1. Hf2Si2O5N2 with an amorphous structure, reaction Hf-O + HF → Hf-F + H-O of one molecule with one Hf-O bond, at one Hf–O bond (2.04 Å) chosen for its low-lying transition state, where the attacked Hf has 2 N and 3 O neighbors and the leaving O has 3 Hf, at 100° and 143° to the bond: PBE0-D3(BJ) on r2SCAN+rVV10 geometries (remark: a learned potential made the glass; the attacked bond doesn't fully break) theoretical gamma-point energy gap of the simulation cell at the TS geometry 4.82 eV, theoretical Γ–Γ gap of the periodic cell in the product configuration 4.74 eV
2. hydrogenated amorphous silicon carbonitride (SiCN:H) with 21% H (modelled as Si46N32C26H28), reaction Si-C + H2O → Si-OH + H-C of one molecule with one Si-C bond, at one 1.92 Å bond picked for a low transition state, with the attacked Si bonded to 2 N and 2 C, and the leaving C to 1 H and 3 Si at angles of 84°, 111° and 113° to the bond: PBE0-D3(BJ) on r2SCAN+rVV10 geometries (remark: the glass is a bond-switching model; this glass's gap and easiest reactions may be those of defects) theoretical Γ-point band gap of the cell before the molecule is introduced 3.26 eV, theoretical zone-center band gap of the supercell with the intact molecule next to the reaction site 3.18 eV, theoretical Γ–Γ gap of the periodic cell in the product configuration 3.42 eV
3. non-crystalline SiCN hydrogenated to 39 at.% H (cell formula Si36N22C28H54), reaction Si-C + HCl → Si-Cl + H-C of one molecule with one Si-C bond, scission of one 1.92 Å bond chosen for its low-lying transition state, with 2 N and 2 C around the attacked silicon and 1 H and 3 Si around the leaving carbon, whose other bonds lie 93°, 102° and 146° from it: PBE0-D3(BJ) on r2SCAN+rVV10 geometries (remark: the glass is a bond-switching model) theoretical Γ-point band gap of the cell before the molecule is introduced 5.49 eV, theoretical zone-center band gap of the supercell with the intact molecule next to the reaction site 5.51 eV, theoretical Γ–Γ gap of the periodic cell in the product configuration 5.44 eV
4. La2Si2O7 with an amorphous structure, reaction Si-O + H2O → Si-OH + H-O of one molecule with one Si-O bond, for one 1.59 Å Si–O bond chosen for a low-energy transition state, attacked Si bonded to 4 O, leaving O bonded to 1 Si and 2 La at 105° and 141° to that bond: PBE0-D3(BJ) on r2SCAN+rVV10 geometries (remark: a learned potential made the glass; the attacked bond doesn't fully break; a higher saddle may lie on the way) theoretical gamma-point energy gap of the simulation cell at the TS geometry 6.88 eV
5. phosphosilicate glass with one P to eight Si (modelled as Si32P4O74), reaction Si-O + NH3 → Si-NH2 + H-O of one molecule with one Si-O bond, at one 1.6 Å bond picked as typical, with the attacked Si bonded to 4 O, and the leaving O to 2 Si at an angle of 161° to the bond: r2SCAN+rVV10 (remark: the glass is a bond-switching model) theoretical Γ-point band gap of the cell before the molecule is introduced 5.94 eV, theoretical zone-center band gap of the supercell with the intact molecule next to the reaction site 4.39 eV
6. HfO2 with an amorphous structure, reaction Hf-O + H2O → Hf-OH + H-O of one molecule with one Hf-O bond, at one representative 2.2 Å Hf–O bond, attacked Hf coordinated by 6 O, leaving O by 4 Hf at 99°, 102° and 105° to that bond: PBE0-D3(BJ) on r2SCAN+rVV10 geometries (remark: a learned potential made the glass) theoretical Γ-point band gap of the cell before the molecule is introduced 6.44 eV, theoretical zone-center band gap of the supercell with the intact molecule next to the reaction site 6.50 eV
7. Si-rich a-SiN:H with 13 at.% H (Si52N56H16 model), reaction Si-N + NH3 → Si-NH2 + H-N of one molecule with one Si-N bond, at one 1.78 Å bond picked as typical, with the attacked Si bonded to 3 N and 1 Si, and the leaving N to 3 Si at angles of 116° and 122° to the bond: PBE0-D3(BJ) on r2SCAN+rVV10 geometries (remark: the glass is a bond-switching model; the attacked bond doesn't fully break) theoretical gamma-point energy gap of the simulation cell at the TS geometry 4.05 eV, theoretical Γ–Γ gap of the periodic cell in the product configuration 3.97 eV
8. B- and P-doped silica glass with B:P:Si = 3:2:14 (simulated as Si28B6P4O75), reaction P=O + NH3 → P(NH2)-OH of one molecule with one P=O bond, at one representative 1.45 Å bond, attacked P with P–O bond lengths of 1.45, 1.56, 1.56 and 1.58 Å, double-bonded O bound to 1 P: r2SCAN+rVV10 (remark: the glass is a bond-switching model) theoretical Γ-point band gap of the cell before the molecule is introduced 5.61 eV, theoretical zone-center band gap of the supercell with the intact molecule next to the reaction site 5.76 eV, theoretical gamma-point energy gap of the simulation cell at the TS geometry 4.84 eV, theoretical Γ–Γ gap of the periodic cell in the product configuration 4.59 eV
9. amorphous Si2N2O, reaction Si-N + HF → Si-F + H-N of one molecule with one Si-N bond, at one 1.75 Å bond picked for a low transition state, with the attacked Si bonded to 4 N, and the leaving N to 3 Si at angles of 115° and 154° to the bond: PBE0-D3(BJ) on r2SCAN+rVV10 geometries (remark: a learned potential made the glass; the attacked bond doesn't fully break) theoretical gamma-point energy gap of the simulation cell at the TS geometry 6.01 eV, theoretical Γ–Γ gap of the periodic cell in the product configuration 5.79 eV
10. amorphous silicon oxycarbide with 9% C and no H (modelled as Si42C10O64), reaction Si-O + H2O → Si-OH + H-O of one molecule with one Si-O bond, at one 1.63 Å bond picked as typical, with the attacked Si bonded to 4 O, and the leaving O to 2 Si at an angle of 134° to the bond: PBE0-D3(BJ) on r2SCAN+rVV10 geometries (remark: the glass is a bond-switching model) theoretical Γ-point band gap of the cell before the molecule is introduced 7.16 eV, theoretical zone-center band gap of the supercell with the intact molecule next to the reaction site 7.17 eV
11. amorphous Al2SiO5, reaction Al-O + H2O → Al-OH + H-O of one molecule with one Al-O bond, at one 1.87 Å bond picked as typical, with the attacked Al bonded to 5 O, and the leaving O to 4 Al at angles of 84°, 123° and 138° to the bond: PBE0-D3(BJ) on r2SCAN+rVV10 geometries (remark: a learned potential made the glass) theoretical Γ-point band gap of the cell before the molecule is introduced 6.47 eV, theoretical zone-center band gap of the supercell with the intact molecule next to the reaction site 6.42 eV, theoretical Γ–Γ gap of the periodic cell in the product configuration 6.46 eV
12. Si22C22O33H66 model of organosilicate glass (SiCOH) with a methyl-to-silicon ratio of 1, reaction Si-O + H2O → Si-OH + H-O of one molecule with one Si-O bond, for one representative 1.63 Å Si–O bond, attacked Si coordinated by 3 O and 1 C, leaving O by 2 Si, Si–O–Si angle 148°: r2SCAN+rVV10 (remark: the glass is a bond-switching model) theoretical Γ-point band gap of the cell before the molecule is introduced 5.89 eV, theoretical zone-center band gap of the supercell with the intact molecule next to the reaction site 5.80 eV, theoretical gamma-point energy gap of the simulation cell at the TS geometry 5.71 eV, theoretical Γ–Γ gap of the periodic cell in the product configuration 5.87 eV
13. hydrogenated silicon nitride glass (SiN:H, H atomic fraction 20%) represented by Si44N62H26, reaction Si-H + NH3 → Si-NH2 + H2 of one molecule with one Si-H bond, attack at a single representative 1.48 Å bond, on a four-coordinate Si with H at 1.48 Å and N at 1.73, 1.74 and 1.81 Å, departing H bound to 1 Si: PBE0-D3(BJ) on r2SCAN+rVV10 geometries (remark: the glass is a bond-switching model) theoretical Γ-point band gap of the cell before the molecule is introduced 6.19 eV, theoretical zone-center band gap of the supercell with the intact molecule next to the reaction site 6.17 eV, theoretical gamma-point energy gap of the simulation cell at the TS geometry 5.44 eV, theoretical Γ–Γ gap of the periodic cell in the product configuration 6.10 eV
14. amorphous SiO2 with one OH group per six Si atoms (Si36O75H6 model), reaction Si-O + H2O → Si-OH + H-O of one molecule with one Si-O bond, attack on Si bonded to 4 O, cleaving one typical 1.62 Å bond to O that bridges 2 Si at 142°: r2SCAN+rVV10 (remark: the glass is a bond-switching model) theoretical Γ-point band gap of the cell before the molecule is introduced 6.28 eV, theoretical zone-center band gap of the supercell with the intact molecule next to the reaction site 5.91 eV, theoretical gamma-point energy gap of the simulation cell at the TS geometry 5.89 eV, theoretical Γ–Γ gap of the periodic cell in the product configuration 6.15 eV
15. CaMgSi2O6 with an amorphous structure, reaction Si-O + H2O → Si-OH + H-O of one molecule with one Si-O bond, reaction at Si in 4-fold O coordination, cleaving a representative 1.59 Å bond to O that is linked to 1 Si and 2 Ca at 129° and 130° to the cleaved bond: PBE0-D3(BJ) on r2SCAN+rVV10 geometries (remark: a learned potential made the glass; the attacked bond doesn't fully break) theoretical Γ–Γ gap of the periodic cell in the product configuration 6.66 eV
16. ZrO2 with an amorphous structure, reaction Zr-O + NH3 → Zr-NH2 + H-O of one molecule with one Zr-O bond, at one 2.18 Å bond picked for a low product, with the attacked Zr bonded to 6 O, and the leaving O to 4 Zr at angles of 100°, 103° and 106° to the bond: PBE0-D3(BJ) on r2SCAN+rVV10 geometries (remark: a learned potential made the glass; the attacked bond doesn't fully break) theoretical gamma-point energy gap of the simulation cell at the TS geometry 6.02 eV, theoretical Γ–Γ gap of the periodic cell in the product configuration 5.64 eV
17. amorphous GeS2, reaction Ge-S + HF → Ge-F + H-S of one molecule with one Ge-S bond, at one 2.14 Å bond picked for a low product, with the attacked Ge bonded to 3 S, and the leaving S to 2 Ge at an angle of 100° to the bond: PBE0-D3(BJ) on r2SCAN+rVV10 geometries (remark: a learned potential made the glass) theoretical Γ-point band gap of the cell before the molecule is introduced 2.79 eV
18. amorphous SiOCN with 11% H (modelled as Si40O40N18C10H14), reaction Si-O + HF → Si-F + H-O of one molecule with one Si-O bond, at one 1.62 Å bond picked as typical, with the attacked Si bonded to 3 O and 1 N, and the leaving O to 2 Si at an angle of 120° to the bond: PBE0-D3(BJ) on r2SCAN+rVV10 geometries (remark: the glass is a bond-switching model; the attacked bond doesn't fully break) theoretical Γ–Γ gap of the periodic cell in the product configuration 6.67 eV
19. organosilicate glass (SiCOH) with one methyl group to three Si (modelled as Si30C10O55H30), reaction Si-CH3 + HCl → Si-Cl + CH4 of one molecule with one Si-CH3 bond, at one 1.84 Å bond picked for a low transition state, with the attacked Si bonded to 3 O and 1 C, and the leaving C to 3 H and 1 Si at angles of 110°, 111° and 112° to the bond: PBE0-D3(BJ) on r2SCAN+rVV10 geometries (remark: the glass is a bond-switching model) theoretical Γ-point band gap of the cell before the molecule is introduced 8.08 eV, theoretical zone-center band gap of the supercell with the intact molecule next to the reaction site 7.97 eV, theoretical gamma-point energy gap of the simulation cell at the TS geometry 6.75 eV, theoretical Γ–Γ gap of the periodic cell in the product configuration 8.08 eV
20. amorphous Si3N4, reaction Si-N + H2S → Si-SH + H-N of one molecule with one Si-N bond, at one 1.78 Å bond picked for a low transition state, with the attacked Si bonded to 4 N, and the leaving N to 3 Si at angles of 108° and 112° to the bond: PBE0-D3(BJ) on r2SCAN+rVV10 geometries (remark: a learned potential made the glass) theoretical Γ-point band gap of the cell before the molecule is introduced 4.89 eV
21. Si28B24N54C8H10 model of amorphous SiBCN with 8 at.% hydrogen, reaction B-N + H2O → B-OH + H-N of one molecule with one B-N bond, for a typical B–N bond of 1.51 Å, with 2 N and 1 C neighbors on the attacked B and 1 B and 2 Si on the leaving N, whose other bonds make angles of 124° and 140° with this bond: r2SCAN+rVV10 (remark: the glass is a bond-switching model; this glass's gap and easiest reactions may be those of defects) theoretical Γ-point band gap of the cell before the molecule is introduced 2.25 eV, theoretical zone-center band gap of the supercell with the intact molecule next to the reaction site 2.25 eV, theoretical gamma-point energy gap of the simulation cell at the TS geometry 2.25 eV, theoretical Γ–Γ gap of the periodic cell in the product configuration 2.25 eV
22. a-Si:H with 10 at.% H (H12Si108 model), reaction Si-Si + NH3 → Si-NH2 + H-Si of one molecule with one Si-Si bond, for a typical Si–Si bond of 2.37 Å, with 4 Si neighbors on the attacked atom and 4 on the leaving atom, whose other bonds make angles of 90°, 96° and 116° with this bond: PBE0-D3(BJ) on r2SCAN+rVV10 geometries (remark: a learned potential made the glass; the highest of 2 saddles) theoretical gamma-point energy gap of the simulation cell at the TS geometry 1.64 eV
23. SrTiO3 with an amorphous structure, reaction Sr-O + H2O → Sr-OH + H-O of one molecule with one Sr-O bond, one reaction site selected for a low transition state, bond length 2.76 Å, 7 O on the attacked Sr, 2 Ti and 2 Sr on the leaving O, angles to that bond at O of 93°, 95° and 135°: PBE0-D3(BJ) on r2SCAN+rVV10 geometries (remark: a learned potential made the glass) theoretical Γ-point band gap of the cell before the molecule is introduced 5.50 eV, theoretical zone-center band gap of the supercell with the intact molecule next to the reaction site 5.47 eV
24. MgSiO3 with an amorphous structure, reaction Si-O + HF → Si-F + H-O of one molecule with one Si-O bond, reaction at Si in 4-fold O coordination, cleaving a representative 1.7 Å bond to O that is linked to 2 Si and 1 Mg at 110° and 111° to the cleaved bond: PBE0-D3(BJ) on r2SCAN+rVV10 geometries (remark: a learned potential made the glass) theoretical Γ-point band gap of the cell before the molecule is introduced 6.18 eV, theoretical zone-center band gap of the supercell with the intact molecule next to the reaction site 6.22 eV, theoretical gamma-point energy gap of the simulation cell at the TS geometry 6.22 eV
25. organosilicate glass (SiCOH) with two methyl groups to three Si (modelled as Si27C18O45H54), reaction Si-CH3 + HCl → Si-Cl + CH4 of one molecule with one Si-CH3 bond, at one 1.84 Å bond picked as typical, with the attacked Si bonded to 3 O and 1 C, and the leaving C to 3 H and 1 Si at angles of 111°, 111° and 111° to the bond: PBE0-D3(BJ) on r2SCAN+rVV10 geometries (remark: the glass is a bond-switching model) theoretical Γ-point band gap of the cell before the molecule is introduced 7.88 eV, theoretical zone-center band gap of the supercell with the intact molecule next to the reaction site 7.94 eV, theoretical gamma-point energy gap of the simulation cell at the TS geometry 6.79 eV, theoretical Γ–Γ gap of the periodic cell in the product configuration 7.93 eV
26. HfAl2O5 with an amorphous structure, reaction Al-O + NH3 → Al-NH2 + H-O of one molecule with one Al-O bond, a single typical 1.85 Å bond between the attacked Al (bound to 5 O) and the leaving O (bound to 3 Al, angles to the bond 100° and 131°): PBE0-D3(BJ) on r2SCAN+rVV10 geometries (remark: a learned potential made the glass) theoretical Γ-point band gap of the cell before the molecule is introduced 6.58 eV, theoretical zone-center band gap of the supercell with the intact molecule next to the reaction site 6.62 eV, theoretical gamma-point energy gap of the simulation cell at the TS geometry 6.04 eV, theoretical Γ–Γ gap of the periodic cell in the product configuration 6.47 eV
27. standard-density a-SiO2 network prepared by the bond-switch technique, reaction Si-O + NH3 → Si-NH2 + H-O of one molecule with one Si-O bond, for one 1.63 Å Si–O bond chosen for its low-energy transition state, attacked Si coordinated by 4 O, leaving O by 2 Si, Si–O–Si angle 133°: PBE0-D3(BJ) on r2SCAN+rVV10 geometries (remark: the glass is a bond-switching model) theoretical Γ-point band gap of the cell before the molecule is introduced 8.31 eV, theoretical zone-center band gap of the supercell with the intact molecule next to the reaction site 7.87 eV, theoretical gamma-point energy gap of the simulation cell at the TS geometry 7.17 eV, theoretical Γ–Γ gap of the periodic cell in the product configuration 7.01 eV
28. Y2Si2O7 with an amorphous structure, reaction Y-O + HF → Y-F + H-O of one molecule with one Y-O bond, at one representative 2.22 Å Y–O bond, attacked Y coordinated by 7 O, leaving O by 1 Si and 2 Y at 100° and 131° to that bond: PBE0-D3(BJ) on r2SCAN+rVV10 geometries (remark: a learned potential made the glass) theoretical Γ-point band gap of the cell before the molecule is introduced 6.71 eV
29. hydrogenated amorphous silicon carbide (a-SiC:H, 42 at.% H, Si40C44H60 cell), reaction Si-CH3 + HCl → Si-Cl + CH4 of one molecule with one Si-CH3 bond, at one 1.88 Å bond picked for a low transition state and as typical, with the attacked Si bonded to 4 C, and the leaving C to 3 H and 1 Si at angles of 106°, 108° and 120° to the bond: PBE0-D3(BJ) on r2SCAN+rVV10 geometries (remark: the glass is a bond-switching model) theoretical Γ-point band gap of the cell before the molecule is introduced 4.47 eV, theoretical zone-center band gap of the supercell with the intact molecule next to the reaction site 4.46 eV, theoretical Γ–Γ gap of the periodic cell in the product configuration 4.43 eV
30. Al3O3N with an amorphous structure, reaction Al-N + H2O → Al-OH + H-N of one molecule with one Al-N bond, at one 1.88 Å bond picked for a low product, with the attacked Al bonded to 4 O and 1 N, and the leaving N to 4 Al at angles of 89°, 109° and 110° to the bond: PBE0-D3(BJ) on r2SCAN+rVV10 geometries (remark: a learned potential made the glass; the molecule splits at another bond first; the attacked bond doesn't fully break) theoretical Γ–Γ gap of the periodic cell in the product configuration 5.58 eV
31. LaAlO3 with an amorphous structure, reaction La-O + HF → La-F + H-O of one molecule with one La-O bond, at one 2.79 Å bond chosen for a low-lying TS, where the attacked La has 6 O neighbors and the leaving O has 4 La, at 87°, 127° and 130° to the bond: PBE0-D3(BJ) on r2SCAN+rVV10 geometries (remark: a learned potential made the glass) theoretical Γ-point band gap of the cell before the molecule is introduced 6.04 eV
32. ZrSiO4 with an amorphous structure, reaction Zr-O + H2O → Zr-OH + H-O of one molecule with one Zr-O bond, single site chosen for a low-energy product: bond length 2.02 Å, Zr under attack bound to 6 O, departing O bound to 3 Zr with angles of 92° and 159° to that bond: PBE0-D3(BJ) on r2SCAN+rVV10 geometries (remark: a learned potential made the glass) theoretical Γ-point band gap of the cell before the molecule is introduced 6.26 eV, theoretical zone-center band gap of the supercell with the intact molecule next to the reaction site 6.37 eV